DFT results

Compound  System  Functional  Remark  Shortest adsorbate–surface O–Co distance [angstrom]  Largest change in oxygen-oxygen bond length on adsorption [angstrom]
O3 on the Co(0001) surface covered by one monolayer of H occupying fcc threefold hollows  adsorbed as the whole molecule, 1.19 per square nanometre  r2SCAN+rVV10  at best metastable, as a reacted form is lower in r2SCAN+rVV10  2.01  0.177